## TiTaO4 in I41md, double counting: following, bands: r2scan, kelvin: 600, wavelength: 633
r2SCAN+DMFT at 600 K with no U on the anions, paramagnetic, at long wavelengths results
long-wave refractive index by DMFT: 2.40